First-principles data

According to HSE06-D3//r2SCAN+rVV10, SiMe3(OMe) adsorbed on amorphous HfO2 with 6.7 OH per nm² (coverage 0.84 per nm², intact) (remark: not checked against measurements; one small patch, and a learned potential made the glass) has an E_ads (negative for stable adsorption) of -1.40 eV. According to RPBE-D3//r2SCAN+rVV10, SiH2 adsorbed on α-cristobalite SiO2(101) with 4.9 × 10¹⁴ single silanols per cm² (molecular adsorption, coverage 0.61 nm⁻²) (remark: the same calculation in r2SCAN+rVV10 missed its lab check; at best metastable, as a reacted form is lower in r2SCAN+rVV10) has an E_ads (negative for stable adsorption) of -0.97 eV. According to RPBE-D3//r2SCAN+rVV10, W(CO)6 on an a-Al2O3 surface with an OH density of 7.2 nm⁻² (molecular adsorption, coverage 0.90 nm⁻²) (remark: not checked against measurements; one small patch, and a learned potential made the glass; the surface is metastable, as it has a lower form; a bond of the surface opens) has an E_ads (negative for stable adsorption) of -0.71 eV. At the ωB97M-V//r2SCAN+rVV10 level, Ta(NMe2)5 adsorbed on Si(110), with one H on each top Si atom (molecular adsorption, coverage 0.80 nm⁻²) (remark: not checked against measurements) shows an E_ads (negative for stable adsorption) of -0.80 eV. According to rev-vdW-DF2, the MoF3 adsorbate on a Mo/Si-terminated (110) slab of tetragonal MoSi2 (remark: this method missed its lab check) has an adsorption energy (negative values indicate binding) of -4.01 eV and an E_f [reference phases: Mo(s), HF(g), H2(g)] of -2.50 eV. At the rev-vdW-DF2 level, 2,2,6,6-tetramethyl-3,5-heptanedione (enol) adsorbed on TiN(111), with a full layer of O in the places of the next N (molecular adsorption, coverage 0.68 nm⁻²) (remark: not checked against measurements; an idealized termination; a bond of the surface opens) shows an E_ads (negative for stable adsorption) of -1.17 eV. According to r2SCAN+rVV10, ZnEt2 adsorbed on Mo(110), with half a layer of O in threefold hollows (2×1) (molecular adsorption, coverage 0.89 nm⁻²) (remark: not checked against measurements; at best metastable, as a reacted form is lower in r2SCAN+rVV10) has an E_ads (negative for stable adsorption) of -1.31 eV. At the RPA+rSE@PBEsol//r2SCAN+rVV10 level, Hf(NMe2)4 adsorbed on β-Si3N4(0001) with 6.0 F and 6.0 NH per nm² (molecular adsorption, coverage 0.67 nm⁻²) (remark: not checked against measurements) shows an E_ads (negative for stable adsorption) of -0.61 eV. According to r2SCAN+rVV10//rev-vdW-DF2, Ru(0001) with adsorbed CH3C(CH2)OH (remark: the same calculation in rev-vdW-DF2 missed its lab check) has an adsorption energy (negative values indicate binding) of -1.87 eV and a ΔEf (vs. CH4(g), H2O(g), H2(g)) of 1.85 eV. According to r2SCAN+rVV10, TiBr4 adsorbed on bare Co(0001) (coverage 1.19 per nm², intact) (remark: this method missed its lab check) has an E_ads (negative for stable adsorption) of -3.35 eV.